DFT results

Within GGA-PBE, Sc3NbN4 (#221) is found to have a lowest ω_opt(Γ) (< 0 if imaginary) of 219.1 cm^-1. InGaPAs (R3m) (-2.4% biaxial strain in the (0001) plane) was studied in GFN1-xTB (tight binding), where its lowest ω_opt(Γ) (< 0 if imaginary) equals 30.69 cm^-1. Within PET-OMAD-S+D3(BJ) (machine-learned potential), cubic perovskite calcium titanate is found to have a lowest ω_opt(Γ) (< 0 if imaginary) of -120.6 cm^-1. Within DFT-LDA, CdSnBr4 (C2/m) is found to have a lowest ω_opt(Γ) (< 0 if imaginary) of 41.44 cm^-1. Ga2TeSe (#187) (pressure: 4 GPa) was studied in PBE+D3(BJ), where its volume strain εV equals -9.465 %. Within rSCAN, La2ScAlO6 (#187) is found to have a computed band gap of 3.64 eV. Within GGA-PBEsol, VHI (#194) is found to have a N(E) within ~0.2 eV of EF of 1.247 states/eV per atom, a spin polarization ratio near the Fermi energy of 100 % and a largest atomic spin magnetic moment of 2.774 Bohr magnetons. Within PBE+D3(BJ), NbW3Se5Te3 (Cm) is found to have an a of 26.65 Å, a unit-cell edge length b of 3.399 Å, a c of 5.887 Å, a volumetric mass density of 9.081 g/cm³, a mean nearest-neighbour distance of 2.590 Å and a β (conventional cell) of 102.8 degrees. Al4PAs2Sb (Pmm2) (-1% uniaxial strain along [001]) was studied in HSE06@PBE, where its computed lowest direct bandgap equals 1.614 eV. CoZnO3 (R-3) (+1% uniaxial strain along [0001], other dimensions held) was studied in GGA-PBEsol, where its mean nearest-neighbour distance equals 1.880 Å, its shortest O–neighbor distance in the first coordination shell equals 1.857 Å and its distance from O to its farthest first-shell neighbor equals 1.973 Å. SnSi4C5 (Cm) (+1% uniaxial strain along [010]) was studied in GGA-PBEsol (remark: doubtful), where its electron band mass equals 0.29 m₀. MnFeNi6 (#123) (under biaxial strain of -1.6% in the (001) plane) was studied in DFT-LDA, where its N(E) within ~0.4 eV of EF equals 1.040 states/eV per atom, its spin polarization ratio near the Fermi energy equals -8.63 %, its largest atomic spin magnetic moment equals 2.770 Bohr magnetons, its energy relative to the unstrained structure equals 5.566 meV atom⁻¹ and its direction-averaged in-plane stress σip (positive for tension) equals -5.571 GPa.